First-principles data

crystal  symmetry  case  theory  remark  result
zircon-type HfSiO$_4$  -  Si-site vacancy (V$_{\mathrm{Si}}$), charge +2, spin 2, about Cs symmetry, nucleus: O with 2 Hf at 2.08 to 2.13 Å and 1 O at 2.20 Å, with the most spin  r2SCAN on HSE06 geometries  a lower, rearranged state exists; the state is in doubt  ¹⁷O quadrupole coupling constant -14.4 MHz; spin density integrated over the atom's Voronoi cell 0.846 electrons
rutile GeO$_2$  P4$_2$/mnm, #136  oxygen divacancy (V$_{\mathrm{O}}$–V$_{\mathrm{O}}$), charge +1, spin 1/2, about C2h symmetry, nucleus: O with 3 Ge at 1.87 to 1.92 Å, 4.45 Å from the atom with the most spin, mean of 2 alike  r2SCAN on HSE06 geometries  -  ¹⁷O quadrupole coupling constant 7.80 MHz; spin density integrated over the atom's Voronoi cell 0.003 electrons
baddeleyite (ZrO$_2$)  -  Li replacing Zr (Li$_{\mathrm{Zr}}$), charge -2, spin 1/2, about C1 symmetry, nucleus: O with 2 Zr at 2.17 to 2.23 Å and 1 Li at 2.18 Å, with the most spin  r2SCAN on HSE06 geometries  this charge is never the stable one  ¹⁷O quadrupole coupling constant -14.6 MHz; spin density integrated over the atom's Voronoi cell 0.836 electrons
wurtzite ZnO  P63mc  Ru on Zn's site, charge 0, spin 2, about Cs symmetry, nucleus: O with 4 Zn at 1.96 to 1.98 Å, 5.0 Å from the atom with the most spin, mean of 4 alike  HSE06  the sign means little, as η is near 1  ¹⁷O quadrupole coupling constant 0.29 MHz; η 0.94
α-Al$_2$O$_3$  -  Y–O defect pair (Y$_{\mathrm{Al}}$–O$_{\mathrm{i}}$), charge +1, spin 1/2, about C1 symmetry, nucleus: O with 1 O at 1.32 Å, 1 Al at 1.79 Å and 1 Y at 2.45 Å, part of the defect and with the most spin  r2SCAN on HSE06 geometries  -  ¹⁷O quadrupole coupling constant 14.4 MHz; spin density integrated over the atom's Voronoi cell 0.446 electrons
hafnium zirconium oxide (HfZrO$_4$)  Pc, #7  N–Ti defect pair (N$_{\mathrm{O}}$–Ti$_{\mathrm{Hf}}$), polar orthorhombic phase, Hf and Zr in alternate (001) planes, charge 0, spin 1/2, on the O site with 2 Hf and 1 Zr at a mean 2.11 Å, about C1 symmetry, nucleus: O with 2 Hf at 2.03 to 2.16 Å and 1 Zr at 2.16 Å, 2.69 Å from the atom with the most spin  r2SCAN on HSE06 geometries  this charge is never the stable one  ¹⁷O quadrupole coupling constant 1.56 MHz; spin density integrated over the atom's Voronoi cell 0.042 electrons
ferroelectric orthorhombic HfO$_2$  -  Ti–H defect pair (Ti$_{\mathrm{Hf}}$–H$_{\mathrm{i}}$), charge -3, spin 1, about C1 symmetry, nucleus: O with 3 Hf at 2.04 to 2.32 Å, 1 H at 2.15 Å and 1 Ti at 2.25 Å, 2.25 Å from the atom with the most spin  r2SCAN on HSE06 geometries  the electron may be partly the host's own  ¹⁷O quadrupole coupling constant 0.53 MHz; spin density integrated over the atom's Voronoi cell 0.028 electrons
hexagonal La$_2$O$_3$  P$\bar{3}$m1, #164  Sr–H defect pair (Sr$_{\mathrm{La}}$–H$_{\mathrm{i}}$), charge -1, spin 1/2, about Cs symmetry, nucleus: O with 4 La at 2.34 to 2.45 Å and 1 H at 2.50 Å, 2.5 Å from the atom with the most spin, mean of 3 alike  r2SCAN on HSE06 geometries  this charge is never the stable one  ¹⁷O quadrupole coupling constant -0.42 MHz; spin density integrated over the atom's Voronoi cell 0.051 electrons
4H-SiC  -  Si–O defect pair (Si$_{\mathrm{C}}$–O$_{\mathrm{i}}$), 4H polytype, charge +1, spin 1/2, on the quasi-cubic site of C, about C1 symmetry, nucleus: O with 3 Si at 1.63 to 1.96 Å, part of the defect, 1.63 Å from the atom with the most spin  r2SCAN on HSE06 geometries  this charge is never the stable one  ¹⁷O quadrupole coupling constant 5.39 MHz; spin density integrated over the atom's Voronoi cell 0.082 electrons
α-quartz SiO$_2$  -  Cd replacing Si (Cd$_{\mathrm{Si}}$), charge +2, spin 2, about C2 symmetry, nucleus: O with 2 Si at 1.59 to 1.64 Å, 2.48 Å from the atom with the most spin, mean of 2 alike  r2SCAN on HSE06 geometries  a lower, rearranged state exists; the ground state is unsure  ¹⁷O quadrupole coupling constant -4.62 MHz; spin density integrated over the atom's Voronoi cell 0.080 electrons
anatase TiO2  I41/amd  N on O's site next to N on O's site, charge +1, spin 1/2, about Cs symmetry, nucleus: O with 3 Ti at 1.92 to 1.99 Å, 2.9 Å from the atom with the most spin, mean of 2 alike  r2SCAN on HSE06 geometries  this charge is never the stable one  ¹⁷O quadrupole coupling constant -0.87 MHz; spin density integrated over the atom's Voronoi cell 0.019 electrons
indium gallium zinc oxide (InGaZnO$_4$)  P2/m, #10  W replacing In (W$_{\mathrm{In}}$), Ga and Zn ordered in rows, charge +2, spin 1/2, on the In site with 6 O at a mean 2.19 Å, about Ci symmetry, nucleus: O with 1 W at 2.01 Å, 1 Zn at 2.06 Å and 2 In at 2.22 to 2.24 Å, 2.01 Å from the atom with the most spin, mean of 2 alike  r2SCAN on HSE06 geometries  sensitive to the k-mesh  ¹⁷O quadrupole coupling constant -0.82 MHz; spin density integrated over the atom's Voronoi cell 0.041 electrons
cubic Y2O3  Ia-3  Si on Y's site, charge 0, spin 1/2, on the Y site with 6 O at a mean 2.28 Å, about C1 symmetry, nucleus: O with 4 Y at 2.21 to 2.30 Å, 4.17 Å from the atom with the most spin  r2SCAN on HSE06 geometries  this charge is never the stable one; the sign means little, as η is near 1  ¹⁷O quadrupole coupling constant 0.88 MHz
ZrSiO$_4$  I4$_1$/amd, #141  H–H defect pair (H$_{\mathrm{i}}$–H$_{\mathrm{i}}$), charge -1, spin 1/2, about C1 symmetry, nucleus: O with 1 Si at 1.61 Å and 2 Zr at 2.22 to 2.23 Å, 2.23 Å from the atom with the most spin  HSE06  this charge is never the stable one; the sign means little, as η is near 1  ¹⁷O quadrupole coupling constant -2.62 MHz; η 0.94
tetragonal SrTiO$_3$  I4/mcm, #140  Ni replacing Ti (Ni$_{\mathrm{Ti}}$), charge -1, spin 1/2, about C1 symmetry, nucleus: O with 1 Ni at 1.92 Å, 1 Ti at 1.92 Å and 4 Sr at 2.66 to 2.79 Å, 1.92 Å from the atom with the most spin  r2SCAN on HSE06 geometries  some of the distortion may be the host's own  ¹⁷O quadrupole coupling constant -5.06 MHz; spin density integrated over the atom's Voronoi cell -0.018 electrons
MgO  Fm-3m  Na on Mg's site next to Na on Mg's site, charge 0, spin 1, about D2h symmetry, nucleus: O with 6 Mg at 2.11 to 2.20 Å, 2.65 Å from the atom with the most spin, mean of 2 alike  r2SCAN on HSE06 geometries  HSE06, which gave the structure, may spread the hole too far  ¹⁷O quadrupole coupling constant -3.67 MHz; spin density integrated over the atom's Voronoi cell 0.202 electrons
rutile SnO$_2$  -  Cr replacing Sn (Cr$_{\mathrm{Sn}}$), charge +1, spin 1/2, about D2h symmetry, nucleus: O with 3 Sn at 2.04 to 2.09 Å, 3.79 Å from the atom with the most spin, mean of 4 alike  r2SCAN on HSE06 geometries  the ground state is unsure  ¹⁷O quadrupole coupling constant 6.44 MHz; spin density integrated over the atom's Voronoi cell 0.002 electrons
aluminum nitride (AlN)  -  B–O defect pair (B$_{\mathrm{Al}}$–O$_{\mathrm{N}}$), charge 0, spin 1/2, about Cs symmetry, nucleus: O with 3 Al at 1.82 to 1.83 Å, part of the defect, 2.96 Å from the atom with the most spin  r2SCAN on HSE06 geometries  -  ¹⁷O quadrupole coupling constant 3.17 MHz; spin density integrated over the atom's Voronoi cell 0.002 electrons
beta-Ga2O3  C2/m  Li on Ga's site next to Zr on Ga's site, charge 0, spin 1/2, on the Ga site with 4 O at a mean 1.84 Å and the Ga site with 6 O at a mean 2.00 Å, about C1 symmetry, nucleus: O with 2 Ga at 1.89 to 2.00 Å and 1 Li at 1.94 Å, with the most spin  r2SCAN on HSE06 geometries  -  ¹⁷O quadrupole coupling constant -10.7 MHz; spin density integrated over the atom's Voronoi cell 0.745 electrons